Calculated properties

Calculations on AcGaO (R-3m) with r2SCAN+rVV10 yield a magnetic moment per atom of 0.00 μB per atom.
With r²SCAN, we obtain for FeRh3 (I4/mmm) a magnetic moment per atom of 0.00 μB per atom.
Calculations on Mg2TiS4 (Cmmm) with r²SCAN yield a magnetic moment per atom of 0.00 μB per atom.
Calculations on Ba2SiTe4 (P21/m) with r²SCAN yield a magnetic moment per atom of 0.00 μB per atom.
Calculations on PbS (Cmcm) with rev-vdW-DF2 yield a magnetic moment per atom of 0.00 μB per atom.
Calculations on LiGaTeS (I212121) with r²SCAN yield a magnetic moment per atom of 0.00 μB per atom.
Calculations on Cs2PdCl4F (Amm2) with r²SCAN yield a magnetic moment per atom of 0.00 μB per atom.
Calculations on Cs2MgSiO4 (I-4) with r²SCAN yield a magnetic moment per atom of 0.00 μB per atom.
Calculations on SrIrH7 (P21212) with r2SCAN+rVV10 yield a magnetic moment per atom of 0.00 μB per atom.
With GGA-PBEsol, we obtain for LiLaMg2 (P4/mmm) a magnetic moment per atom of 0.00 μB per atom.
With r²SCAN, we obtain for RuRh3As12 (R-3) a magnetic moment per atom of 0.00 μB per atom.
With r²SCAN, we obtain for Ti4AlGeC2 (P-6m2) a magnetic moment per atom of 0.00 μB per atom.
With r²SCAN, we obtain for HfN6 (P63/m) a magnetic moment per atom of 0.00 μB per atom.
Calculations on Mo6Mn (R-3) with r²SCAN yield a magnetic moment per atom of 0.00 μB per atom.
Calculations on BaPbBr3Cl (Pmn21) with r²SCAN yield a magnetic moment per atom of 0.00 μB per atom.
Calculations on Re2Cu8Al5 (P-3m1) with r2SCAN+rVV10 yield a magnetic moment per atom of 0.00 μB per atom.